We ran RPBE//rev-vdW-DF2 on cyclo[C(C(C)(CH3))CHCC(CH2)CHCH](ads) → cyclo[C(C(C)(CH3))CCC(CH2)CHCH](ads) + H(ads) on Ru(0001) and found that its activation barrier from the adsorbed reactant is 0.58 eV.

We ran HSE06-D3//r2SCAN+rVV10 on Ga(CH3)3* on clean Cu2O(111) (associative (non-dissociative) adsorption at 0.81 nm⁻²) (remark: not checked against measurements; partly dissociated, with a bond stretched by over 18%; at best metastable, as a reacted form is lower in r2SCAN+rVV10) and found that its adsorption energy (negative if bound) is -1.95 eV.

We ran rev-vdW-DF2 on In in place of one Si atom in the top plane of the Ru/Si-terminated CsCl-type RuSi(110) surface (remark: this method missed its lab check on pure metals) and found that its substitution energy (In taken from gaseous InH3 minus 3/2 H2, Si returned to solid Si) is -2.12 eV and its segregation energy (from the like site 4.2 Å deep, negative if this site is favored) is -2.19 eV.

When N at the Σ13 (431)[-111] symmetric tilt grain boundary in bcc Mo (interstitial, 3.95 solute atoms per nm²) is calculated with PBEsol + Landauer transport (remark: the same calculation in r2SCAN missed its lab check on pure metals' clean boundaries; may not be converged), the specific resistance added to the clean boundary's is 0.131 fΩ m², the specific resistance is 0.902 fΩ m², the mean electron reflection probability is 52.5 % and the Landauer conductance per area is 0.5818 ×10¹⁵ S/m².

When F out-diffusion at the Al/Ir-terminated IrAl(110) surface (2.0 × 10¹⁴ F atoms/cm², migration from the most favorable site 2.15–4.3 Å deep to the most favorable one no deeper than 2.15 Å) is calculated with r2SCAN+rVV10 on rescaled rev-vdW-DF2 geometries (remark: not checked against measurements), the overall barrier (without zero-point energy) is 0.00 eV.

When a C atom (bonded to 3 H and Al; one of 2 alike) of intact adsorbed AlHMe2 on (101)-oriented α-cristobalite SiO2 with a single-silanol surface concentration of 4.9 × 10¹⁴ cm⁻² (surface concentration Γ = 0.61 nm⁻²) is calculated with HSE06 ΔSCF on r2SCAN+rVV10 geometries (remark: its lab check passed, but had no case like this), the core-level C 1s binding energy (from the vacuum level of the adsorbate-free surface, calibrated to one measured line) is 288.65 eV.

We ran ωB97M-V/SMD//B3LYP-D4 with no outer waters on [Hg(NH3)3(H2O)2]²⁺ in aqueous solution (trigonal bipyramidal, spin multiplicity 1) and found that its lowest Wiberg bond order from Hg to ammonia is 0.18, its highest Wiberg bond order from Hg to ammonia is 0.30 and its Wiberg bond order from Hg to water is 0.04.

When a vacant oxygen site complexed with fluorine replacing oxygen (Va_O–F_O) in orthorhombic HfO2 [Pca2_1] (lowest formation energy configuration for each q) is calculated with HSE06 (remark: the supercell may bias an open shell's anisotropy; not checked against measurements), the transition level above the valence band top at a hydrostatic volume change of -1.5% (0/-1) is 5.327 eV, the transition level above the valence band top at a hydrostatic volume change of +1.5% (0/-1) is 5.251 eV, the transition level above the valence band top at -2% biaxial strain in the (001) plane (0/-1) is 5.277 eV, the transition level above the valence band top at +2% biaxial strain in the (001) plane (0/-1) is 5.261 eV, the transition level above the valence band top at -1% strain under uniaxial stress along [100] (0/-1) is 5.274 eV and the transition level above the valence band top at +1% strain under uniaxial stress along [100] (0/-1) is 5.299 eV.